Computed values

- w-CdS with a 180° domain wall on (11-20), {11-20} inversion domain boundary, biaxially strained by +3% in the plane normal to [0001]: r²SCAN (remark: not checked against measurements) wall energy 91.7 mJ/m², barrier for the whole wall to move one step 67.9 mJ/m², change in polarization across the wall 93.6 μC/cm²
- 180° (010) wall between ferroelectric domains of Pca21 orthorhombic Hf0.5Zr0.5O2, with the tetragonal pattern kept and the polar layers in register, cations ordered in planes that alternate along b: HSE06 on r²SCAN+rVV10 geometries (remark: not checked against measurements) wall energy 324.3 mJ/m², barrier for the whole wall to move one step (with oxygen staying in its cation tetrahedron) 45.9 mJ/m²
- the 180° domain wall on (100) in polar orthorhombic (Pca21) HfO2, with the tetragonal pattern kept and the polar layers shifted by half a cell: r²SCAN+rVV10 (remark: not checked against measurements) wall energy 478.7 mJ/m², change in polarization across the wall (with oxygen staying in its cation tetrahedron) 108.0 μC/cm², expansion across the wall 14 pm
- the 180° domain wall on (10-10) in wurtzite AlN, the zigzag inversion boundary IDB*: PBEsol (remark: not checked against measurements) wall energy 252.2 mJ/m², barrier for the whole wall to move one step 491.5 mJ/m², change in polarization across the wall 267.3 μC/cm²
- the 180° domain wall on (21-30) in wurtzite CuBr, an IDB* with a kink every 2½ cells, whose step moves those kinks: r²SCAN (remark: not checked against measurements) wall energy 11.6 mJ/m², barrier for the whole wall to move one step 32.1 mJ/m², change in polarization across the wall 59.3 μC/cm²
- Pca21-Hf0.75Zr0.25O2 90° domain wall (head-to-tail, (011) plane), a twin that exchanges b and c, by the operation (a,c,-b), cations ordered with one Zr in each 12-atom cell: r²SCAN+rVV10 (remark: not checked against measurements; the cell's two walls differ) wall energy 602.6 mJ/m², barrier for the whole wall to move one step (with oxygen staying in its cation tetrahedron) 136.9 mJ/m², field that removes the barrier for the whole wall to move at 0 K (with oxygen staying in its cation tetrahedron) 16 MV/cm
- w-Al0.500Mg0.250Hf0.250N with a 180° domain wall on (11-20), armchair inversion domain boundary, single random configuration of 240 sites: PBEsol on r²SCAN+rVV10 geometries (remark: not checked against measurements) wall energy 192 mJ/m², mean barrier for the wall to move one step, held flat 98 mJ/m²
- 180° (010) wall between ferroelectric domains of Pca21 orthorhombic ZrO2, with the tetragonal pattern reversed and the polar layers in register, which is locally Pbca, strained across the polar axis by +1.5% along a and 0% along b: r²SCAN (remark: not checked against measurements) wall energy 9.7 mJ/m², barrier for the whole wall to move one step (with oxygen staying in its cation tetrahedron) 552.0 mJ/m², change in polarization across the wall (with oxygen staying in its cation tetrahedron) 95.9 μC/cm²
- w-BeO with a 180° domain wall on (21-30), kinked IDB*, kink spacing 2½ cells, migrating by kink motion: r²SCAN (remark: not checked against measurements) wall energy 241.8 mJ/m², barrier for the whole wall to move one step 193.3 mJ/m², change in polarization across the wall 247.8 μC/cm²
- 180° (010) wall between ferroelectric domains of Pca21 orthorhombic Hf0.964Y0.018Nb0.018O2, phase flip of the tetragonal pattern, polar layers coincident across the wall, Pbca-like local stacking, a single random decoration of 168 lattice sites: r²SCAN on r²SCAN+rVV10 geometries (remark: not checked against measurements) wall energy -19 mJ/m²
- the 180° domain wall on (11-20) in wurtzite Al0.167Ga0.833N, the armchair inversion boundary, one random arrangement of 240 sites: r²SCAN+rVV10 (remark: not checked against measurements) wall energy 383 mJ/m², mean barrier for the wall to move one step, held flat 334 mJ/m²
- the 180° domain wall on (11-20) in wurtzite BN, the armchair inversion boundary, at -2% biaxial strain across the polar axis: PBEsol (remark: not checked against measurements) wall energy 1033.2 mJ/m², barrier for the whole wall to move one step 994.6 mJ/m², change in polarization across the wall 441.7 μC/cm²
- the 180° domain wall on (10-10) in wurtzite GaN, the zigzag inversion boundary IDB*, at -2% biaxial strain across the polar axis: PBEsol (remark: not checked against measurements) wall energy 357.8 mJ/m², barrier for the whole wall to move one step 632.3 mJ/m², change in polarization across the wall 284.2 μC/cm²
- the 180° domain wall on (10-10) in wurtzite Al0.926Y0.037B0.037N, the zigzag inversion boundary IDB*, one random arrangement of 216 sites: PBEsol on r²SCAN+rVV10 geometries (remark: not checked against measurements) wall energy 228 mJ/m², mean barrier for the wall to move one step, held flat 481 mJ/m²
- the 180° domain wall on (21-30) in wurtzite SiC, an IDB* with a kink every 2½ cells, whose step moves those kinks, at -4% biaxial strain across the polar axis: PBEsol (remark: not checked against measurements) wall energy 649.9 mJ/m², barrier for the whole wall to move one step 454.7 mJ/m², change in polarization across the wall 420.9 μC/cm²
- w-AlP with a 180° domain wall on (31-40), kinked IDB*, kink spacing 3½ cells, migrating by kink motion: LDA on r²SCAN+rVV10 geometries (remark: not checked against measurements) wall energy 233.4 mJ/m², barrier for the whole wall to move one step 114.3 mJ/m²
- 180° ferroelectric domain wall on (100) in tetragonal PbTi0.833Hf0.167O3, one randomly disordered 180-site structure: PBEsol on r²SCAN+rVV10 geometries (remark: not checked against measurements) wall energy 149 mJ/m², mean barrier for the wall to move one step, held flat 62 mJ/m²
- w-Al0.750In0.250N with a 180° domain wall on (11-20), armchair inversion domain boundary, single random configuration of 240 sites: r²SCAN on r²SCAN+rVV10 geometries (remark: not checked against measurements) wall energy 296 mJ/m², mean barrier for the wall to move one step, held flat 290 mJ/m²
- w-MgS with a 180° domain wall on (10-10), IDB* (zigzag) inversion domain wall, biaxial strain -3% normal to the polar axis: PBEsol (remark: not checked against measurements) wall energy 101.5 mJ/m², barrier for the whole wall to move one step 250.9 mJ/m², change in polarization across the wall 122.0 μC/cm²
- LiNbO3 (space group R3c), 180° domain boundary on (10-10), X DW, +2% biaxial strain ⊥ P_s: r²SCAN+rVV10 (remark: not checked against measurements; the cell's two walls differ) wall energy 185.4 mJ/m², barrier for the whole wall to move one step 18.4 mJ/m², field that removes the barrier for the whole wall to move at 0 K 2.1 MV/cm
- w-Al0.954La0.046N with a 180° domain wall on (10-10), IDB*-type inversion domain wall (zigzag), one random occupation of a 216-site cell: LDA on r²SCAN+rVV10 geometries (remark: not checked against measurements) wall energy 227 mJ/m², mean barrier for the wall to move one step, held flat 507 mJ/m²
- w-Al0.167Sc0.417Ga0.417N with a 180° domain wall on (10-10), IDB*-type inversion domain wall (zigzag), one random occupation of a 216-site cell: LDA on r²SCAN+rVV10 geometries (remark: not checked against measurements) wall energy 169 mJ/m², mean barrier for the wall to move one step, held flat 267 mJ/m²
- w-ZnO with a 180° domain wall on (11-20), {11-20} inversion domain boundary, biaxially strained by -1% in the plane normal to [0001]: r²SCAN (remark: not checked against measurements) wall energy 205.9 mJ/m², barrier for the whole wall to move one step 151.2 mJ/m², change in polarization across the wall 178.0 μC/cm²
- 180° (010) wall between ferroelectric domains of Pca21 orthorhombic Hf0.375Zr0.625O2, phase flip of the tetragonal pattern, polar layers coincident across the wall, Pbca-like local stacking, a single random decoration of 168 lattice sites: r²SCAN+rVV10 (remark: not checked against measurements) wall energy -30 mJ/m², mean barrier for the wall to move one step, held flat (with oxygen crossing the cation plane) 230 mJ/m²